Simulation summary

| Crystal | Space group | System | Method | Remark | Result |
|---|---|---|---|---|---|
| Mo2WS5Se | P3m1 | - | DFT (LDA) | - | hole mass (harmonic mean over directions) 0.743 m_e |
| NaLiS2 | P3m1 | ordered, space group P3m1, 75% unlike pairs | DFT (PBE) | doubtful | hole mass (harmonic mean over directions) 0.891 m_e |
| LuBiAl2O6 | P4/mmm | - | MACE-MPA-0+D3(BJ) (machine-learned potential) | without LO-TO splitting | highest zone-center phonon 789 cm-1 |
| B8N7P | Fmm2 | - | PBE0@PBE | - | calculated band gap 3.61 eV |